Simulation summary

Q: What does r²SCAN give for 57Fe Mössbauer spectroscopy of orthorhombic Fe11 In1 O16 (Cmcm)?
A: The average isomer shift relative to α-Fe is 0.62 mm/s.

Q: What does r2SCAN+rVV10 give for 57Fe Mössbauer spectroscopy of triclinic C₁₀H₁₀Fe₂O₆Se₂Sn (P-1)?
A: The average isomer shift relative to α-Fe is -0.19 mm/s.

Task: estimate the r²SCAN result for 57Fe Mössbauer spectroscopy of triclinic Fe3 Li4 O16 V3 W2 (P1).
Answer: average isomer shift relative to α-Fe 0.79 mm/s